First-principles data

an O vacancy with added F near the interface of amorphous SiO2 on β-Ga2O3(-201), 1.0 Å into the β-Ga2O3 from interface 1; DFT-HSE06 (remark: one site in one model; shallow levels aren't counted); stable charge across the gap of β-Ga2O3 1 e